Simulation summary

formula & symmetry & case & theory & remark & result \\
\hline
hafnium titanate (HfTiO4) & P2/c, #13 & (120)-oriented surface & r²SCAN+U & - & surface energy γ 1.35 J/m² \\
(001) MnAlSi surface & P4/nmm, #129 & - & DFT (r2SCAN) & - & surface energy γ 1.67 J/m² \\
Ti4Os5Si & P4/mmm, #123 & - & DFT-PBEsol & - & mean atomic volume 14.0 Å³ per atom \\
CsRbSiTe3 & C2/m, #12 & B_Si & the study of a defect (r²SCAN+rVV10, against HSE06's band edges) & - & dopant formation energy at mid-gap 1.72 eV \\
ScTa3C3 & I4132 & - & DFT-PBEsol & - & calculated band gap Eg 0.00 eV \\
Ni8AuSn4Te8 & P63/mmc, #194 & - & DFT (r2SCAN) & - & magnetization M 0.00 μB per atom \\
Be4AsPI2 & I-42m, #121 & face: (0 0 1) & r²SCAN+rVV10 & with most of the surface rearranged & Wulff-shape surface energy Σγ_hkl A_hkl/ΣA_hkl 0.51 J/m²; Wulff area fraction of the main facet family 43 %; equilibrium morphology flatness 1.62; elongation of the Wulff shape 1; Wadell sphericity of the Wulff polyhedron 0.86; energy of formation of a 5 nm nanocrystal -0.205 eV atom⁻¹ \\
YAgSe & Pnma, #62 & - & r²SCAN+rVV10 & - & magnetization M 0.00 μB per atom \\
strontium carbide-II & - & - & DFT (r2SCAN) & - & modulus of elasticity in shear 16 GPa; E-modulus 43 GPa \\
(001) Pb3Bi24HfTe12Se12S4 surface & Cm, #8 & - & DFT (r2SCAN) & on the S side of (001), O next to Hf, H to S & dissociative adsorption barrier of gas-phase H2O (r2SCAN) 0.36 eV; ΔE‡_diss(H2O*, r²SCAN) 0.83 eV; r²SCAN transition state energy for dissociative chemisorption of H2O 0.36 eV; r2SCAN dissociative adsorption energy of H2O (adjacent fragments) 0.05 eV \\
LiSrBiMoO6 & P21 & (101) surface & DFT (r2SCAN) & - & valence band maximum below the vacuum level 5.70 eV \\
VWO5 & Pnma, #62 & - & DFT (r2SCAN) & the magnetic order is undecided & maximum magnetic moment on an individual atom 0.68 Bohr magnetons; net magnetization 0.13 T; min(E_non-FM) − EFM 0.0 meV per magnetic atom \\